[rev-vdW-DF2] Cu2GaBS4 [I-4, #82], ε_[100] = +4.5%, uniaxial: energy relative to the unstrained cell = 8.262 meV/atom, uniaxial stress, positive in tension = 3.705 GPa
[DFT-PBEsol] Ga5P4Sb [Imm2], +0.5% biaxial strain in the (100) plane: energy relative to the unstrained cell = 0.560 meV/atom, mean in-plane stress, positive in tension = 0.828 GPa
[DFT-PBEsol] BeAg2GeS4 [I-4], +3.38% shear strain between [110] and [001]: energy relative to the unstrained cell = 1.858 meV/atom, shear stress = 0.928 GPa
[r²SCAN+rVV10] ordered HgS0.5Te0.5 [P-4m2, #115], +2% isotropic strain within the (001) plane: energy relative to the unstrained cell = 2.665 meV/atom, mean in-plane stress, positive in tension = 0.695 GPa
[PET-OMat-S (machine-learned potential)] LaCu2Ga3 [P6/mmm, #191], biaxially strained by +1.6% in the (10-10) plane, cell otherwise fixed: energy relative to the unstrained cell = 5.399 meV/atom, mean in-plane stress, positive in tension = 2.936 GPa
[AM05] ordered Sr0.5Ca0.5O [R-3m, #166], biaxially strained by -4.5% in the (11-20) plane, cell otherwise fixed: energy relative to the unstrained cell = 53.49 meV/atom, mean in-plane stress, positive in tension = -13.76 GPa
[DFT-r2SCAN] ordered Ba0.5Ca0.5F [R-3m, #166], ε_[11-20] = +0.8%, uniaxial: energy relative to the unstrained cell = 0.235 meV/atom, uniaxial stress, positive in tension = 0.351 GPa
[MACE-MPA-0 (machine-learned potential)] CsK2TlCl4 [P2/m, #10], biaxially strained by +2.4% in the (001) plane, cell otherwise fixed: energy relative to the unstrained cell = 4.927 meV/atom, mean in-plane stress, positive in tension = 0.854 GPa
[MEAM (force field)] Pt2Mo-type VNi2, +3% axial strain along [001] at fixed cross-section (remark: doubtful: it relaxed to a cell whose proportions differ from the given one's by over 8%): energy relative to the unstrained cell = 12.04 meV/atom, uniaxial stress, positive in tension = 10.13 GPa
[EAM (force field)] Ti3Au [P4/mmm, #123], +1% isotropic strain within the (001) plane (remark: doubtful: it relaxed to a cell whose proportions differ from the given one's by over 8%): energy relative to the unstrained cell = 0.665 meV/atom, mean in-plane stress, positive in tension = 0.625 GPa
[DFT-r2SCAN] ordered Sc0.5In0.5N [P3m1, #156], -4.5% axial strain along [1-100] at fixed cross-section: energy relative to the unstrained cell = 23.16 meV/atom, uniaxial stress, positive in tension = -10.76 GPa
[DFT (LDA)] bct Si [I4/mmm, #139], +1.5% axial strain along [001] at fixed cross-section: energy relative to the unstrained cell = 2.731 meV/atom, uniaxial stress, positive in tension = 2.768 GPa
[vdW-DF3-opt2] Rb2Ag2SeTe [P-6m2], -2% biaxial strain in the (10-10) plane: energy relative to the unstrained cell = 3.863 meV/atom, mean in-plane stress, positive in tension = -1.019 GPa
[DFT-r2SCAN] Rb2TiCl4Br2 [I4/mmm, #139], +1.6% isotropic strain within the (001) plane: energy relative to the unstrained cell = 0.914 meV/atom, mean in-plane stress, positive in tension = 0.297 GPa
[DFT-r2SCAN] ordered Mg0.5Zn0.5O [R-3m, #166], +3.6% [0001]/[11-20] shear strain: energy relative to the unstrained cell = 2.917 meV/atom, shear stress = 2.749 GPa
[DFT-HSE06] ordered Sn0.375Ge0.625 [P-4m2, #115], -1.5% isotropic strain within the (110) plane: energy relative to the unstrained cell = 4.131 meV/atom, mean in-plane stress, positive in tension = -1.662 GPa